Computed values

Formula  Space group  Case  Theory  Remark  Transition level (+2/+4) above Ev [eV]  Transition level (+2/+4) below Ec [eV]  Transition level (-1/+2) above Ev [eV]  Transition level (-1/+2) below Ec [eV]  Double acceptor level (-2/-1) above Ev [eV]  Double acceptor level (-2/-1) below Ec [eV]
rock-salt BaS  Fm3̄m  V_Ba  r2SCAN+rVV10 with HSE06 band edges  further charges may be stable  0.15  2.97  0.81  2.31  1.02  2.09